α-quartz O₂Si (space group P3₂21), vacant O site adjacent to Ge at the Si position, charge -1, spin 1/2, about C1 symmetry, nucleus: O with 2 Si at 1.60 to 1.66 Å, 3.45 Å from the atom with the most spin
functional: HSE
remark: a lower, rearranged state exists
¹⁷O hyperfine coupling (Axx + Ayy + Azz)/3: -33.0 MHz
anisotropic part b of the ¹⁷O hyperfine interaction (A∥ = a_iso + 2b): -1.97 MHz
¹⁷O quadrupole coupling constant: -5.64 MHz
asymmetry parameter of the electric-field-gradient (EFG) tensor: 0.11
local spin population from Voronoi analysis: 0.013 electrons
local s-channel spin population (PAW-sphere projection): 0.003 electrons